Simulation summary

We ran r²SCAN on NaHg₆Tl (P4/mmm, tetragonal) and found that its resistivity–mean free path product along the worst axis is 21.5 ×10⁻¹⁶ Ω m².

We ran r2SCAN+U on InWO₂ (C2/m, monoclinic) and found that its resistivity–mean free path product along the worst axis is 95.8 ×10⁻¹⁶ Ω m².

We ran r²SCAN on Pt₁₂In₃Bi (P4/mmm, tetragonal) and found that its resistivity–mean free path product along the worst axis is 47.8 ×10⁻¹⁶ Ω m².

We ran r²SCAN on Co₄PdAl₅ (P4/mmm, tetragonal) and found that its resistivity–mean free path product along the worst axis is 20.3 ×10⁻¹⁶ Ω m².

When Ca2Ag3Ga4Al (P-4m2) is calculated with r²SCAN, the resistivity–mean free path product along the worst axis is 17.8 ×10⁻¹⁶ Ω m².

We ran r²SCAN on YSc₄Mg₂ (Cmmm, orthorhombic) and found that its resistivity–mean free path product along the worst axis is 61.1 ×10⁻¹⁶ Ω m².

We ran r²SCAN on EuTl2 (P63/mmc) and found that its resistivity–mean free path product along the worst axis is 82.7 ×10⁻¹⁶ Ω m².

We ran r²SCAN on Mn₂₃B₂C₄ (Imm2, orthorhombic) and found that its resistivity–mean free path product along the worst axis is 51.8 ×10⁻¹⁶ Ω m² and its transport spin polarization Pt is -8 %.

We ran r²SCAN on NbPd₆Ag (P4/mmm, tetragonal) and found that its resistivity–mean free path product along the worst axis is 18.6 ×10⁻¹⁶ Ω m².

When Hf₃N (P6₃22, hexagonal) is calculated with r²SCAN, the resistivity–mean free path product along the worst axis is 82.9 ×10⁻¹⁶ Ω m².

We ran r²SCAN on Pd₈InGe₂ (C2/m, monoclinic) and found that its resistivity–mean free path product along the worst axis is 17.2 ×10⁻¹⁶ Ω m².

When V₃IrPt₂ (Imma, orthorhombic) is calculated with r²SCAN, the resistivity–mean free path product along the worst axis is 20.8 ×10⁻¹⁶ Ω m² and the transport spin polarization Pt is -6 %.